Simulation summary

Rb3NbSe3Te [Cmc21], Cm order with 40% unlike pairs
functional: DFT-PBEsol
energy relative to the R3m order: 0.313 meV/atom
hole mass (harmonic mean over directions): 1.166 m_e

TaTiNbW4Cr [R-3m], R-3m chemical order, 0% hetero-pairs
functional: MACE-MPA-0 (machine-learned potential)
energy relative to the R3m order: 1.970 meV/atom

Ga3AlN3P [Ima2]
functional: AM05
remark: doubtful: it includes the strain energy of another functional's geometry
energy relative to the R3m order: 16.29 meV/atom

TaRuCu3Pt [Cm], Cm order with 42% unlike pairs
functional: PBEsol+SOC
remark: doubtful: it includes the strain energy of another functional's geometry
energy relative to the R3m order: 2.884 meV/atom

SrLaAsSe [P2/m]
functional: DFT-HSE06
energy relative to the R3m order: 19.54 meV/atom

HfTiFe3Sb2 [Cm], Cm atomic arrangement
functional: LC-ωPBE
remark: doubtful: it includes the strain energy of another functional's geometry
energy relative to the R3m order: 16.56 meV/atom

PbGe3Te4 [Cm]
functional: r2SCANh
remark: doubtful: it includes the strain energy of another functional's geometry
energy relative to the R3m order: -6.348 meV/atom

Cs5AuAsP [R-3m], R-3m chemical order, 0% hetero-pairs
functional: DFT-r2SCAN
energy relative to the R3m order: 0.991 meV/atom

BaSr3O3 [Imm2]
functional: vdW-DF3-opt2
remark: doubtful: it includes the strain energy of another functional's geometry
energy relative to the R3m order: -0.892 meV/atom

Be3ZnTe3S [R3m], Cm chemical order, 50% hetero-pairs
functional: PET-OMAD-S+D3(BJ) (machine-learned potential)
energy relative to the R3m order: 0.307 meV/atom

Rb4BeAsP [P1]
functional: DFT-r2SCAN
energy relative to the R3m order: 0.207 meV/atom